Computed values

| formula | space group | case | theory | remark | result |
|---|---|---|---|---|---|
| Ru₂GeSn | P4/mmm, #123 | neutral antisite Ru on the Sn sublattice, cell size N_atoms = 32 | hybrid DFT (HSE06) | - | density of states within about 0.4 eV of the Fermi level 0.272 states/eV per atom |
| AlPtCaSr | R3m, #160 | Au-for-Pt substitution, dopant: Au, 14.3% | rMS-RPBEl | - | density of states within about 0.4 eV of the Fermi level 0.768 states/eV per atom |
| PbO₂ | Pnma, #62 | Pt-for-Pb substitution, substitution level 1/8 | DFT-PBEsol | - | substitution energy 0.83 eV |
| AgCrTiS4 | P2 | neutral Cr-on-Ti antisite (site 1 of 2), 28-atom cell | GAM | - | net spin moment of the cell 14 μB; largest spin moment on one atom 3.107 μB |
| ZnMg₁₁Ba | C2/m, #12 | neutral Ba-site vacancy, cell size N_atoms = 52 | MS-B86bl | - | density of states within about 0.4 eV of the Fermi level 0.457 states/eV per atom |
| ZnTl₂F₄(100) slab | I4/mmm, #139 | 6.2 Å thick layer | HISS | doubtful: it includes the strain energy of another functional's geometry | surface energy 0.33 J/m² |
| Mg2Cd3Se3Te2 | R3m | - | DFT (r2SCAN) | - | electron effective mass 0.13 electron masses |
| ThLa₂CaN₄(100) slab | I4/mmm, #139 | 5.1 Å thick layer | HLE16 | - | ionization energy 3.38 eV |
| Sn₄Ni₂Pd | C2/m, #12 | - | DFT (LDA) | - | density of states within about 0.2 eV of the Fermi level 0.393 states/eV per atom |
| CaCuBN | P4/nmm | neutral Cu vacancy, 32-atom cell, from the pure elements | DFT-PBEsol | doubtful | formation energy 1.10 eV |
| AgMgCl₃(11-20) slab | R-3, #148 | 6.5 Å thick layer | DFT-PBEsol | - | electron affinity 3.83 eV |
| ZnNi₂Ca₂ | Immm, #71 | neutral Ni-site vacancy, supercell size: 40 atoms, reference: pure elements | BLYP | doubtful: it includes the strain energy of another functional's geometry | formation energy 1.01 eV |
| Pd₇ScP₂ | I4/mmm, #139 | - | DFT (r2SCAN) | - | density of states within about 0.4 eV of the Fermi level 0.361 states/eV per atom |
| GaInSeS | Ima2, #46 | - | DFT-PBEsol | - | volume 23.4 Å³ per atom |
| Zn₆AgAu₈ | R-3, #148 | - | r2SCAN+SOC | doubtful: it includes the strain energy of another functional's geometry | formation energy -0.15 eV per atom |
| Ag₂Au₁₀La | P-1, #2 | Ni-for-Au substitution (site 5 of 6), substitution level 1/20 | DFT-PBEsol | - | density of states within about 0.4 eV of the Fermi level 0.359 states/eV per atom |